Task: estimate the DFT (r2SCAN) result for Zr4Co2N in Fd-3m.
Answer: shear modulus μ 80 GPa and tensile modulus 205 GPa

Q: What does r²SCAN+rVV10 give for the Pd$_2$Te (010) surface in #62?
A: The E$_{vac}$ − E$_F$ is 4.69 eV.

Task: estimate the DFT (r2SCAN) result for the Sr$_3$NiPtO$_6$ (11$\bar{2}$0) surface in #167.
Answer: H adsorption energy (r2SCAN) -0.14 eV, S adsorption energy (r2SCAN) 0.28 eV and hydrogen adsorption energy minus sulfur adsorption energy with the r2SCAN meta-GGA functional -0.42 eV

Q: What does DFT (r2SCAN) give for Ag2ZnGeS4 in I-42m?
A: The shear modulus μ is 21 GPa and the tensile modulus is 56 GPa.

Q: What does DFT (r2SCAN) give for CaPd$_2$O$_4$ in #88?
A: The Wulff-shape surface energy Σγ_hkl A$_{hkl}$/ΣA_hkl is 1.248 J m-2, the Wulff area ratio A$_{hkl}$/A$_{total}$ for the dominant form is 32 %, the Wulff shape flatness is 1, the elongation of the Wulff shape is 1.27, the sphericity of the equilibrium crystal shape is 0.95 and the formation energy E$_f$ of 5 nm NPs is -1.194 eV/atom.

Q: What does DFT (r2SCAN) give for Nd$_3$Cu$_2$Ga$_3$ in #63?
A: The mean atomic volume is 21.7 Å3/atom.

Task: estimate the DFT (r2SCAN) result for Re$_2$FeGe$_5$ in #118.
Answer: formation energy 0.12 eV/atom

Task: estimate the r²SCAN+D4 result for As$_2$SeS$_2$ in #166.
Answer: mean atomic volume 21.4 Å3/atom

Task: estimate the the study of adsorption in BEEF-vdW (on RPBE's structures) result for the LuPt$_8$ (301) surface in #139.
Answer: Bayesian error estimate σ for the adsorption energy of hydrogen (BEEF-vdW) 0.07 eV, Bayesian error estimate σ for the adsorption energy of sulfur (BEEF-vdW) 0.31 eV and BEEF-vdW ensemble uncertainty in the adsorption energy difference between H and S 0.28 eV

Task: estimate the DFT (r2SCAN) result for the (110) surface of antiperovskite MgCo3C in Pm-3m.
Answer: surface energy σ 2.32 J m-2

Q: What does RPBE give for the YCu$_9$Sn$_2$ (110) surface in #127 (slab: large)?
A: The oxygen adsorption energy calculated with the RPBE functional is -0.35 eV.

Task: estimate the RPBE result for the (210) surface of CrNiP in Pnma (remark: on (210), next to Cr and Ni, at a higher saddle than the lowest, with the bond at 1.78 Å).
Answer: DFT-RPBE transition state energy for dissociative chemisorption of N$_2$ 2.985 eV